{"formula": "ScYO4", "sg": "No. 8", "case": "(010) slab, 5.3 Å slab", "xc": "MACE-MPA-0 (machine-learned potential)", "surface energy σ [J m⁻²]": 1.16}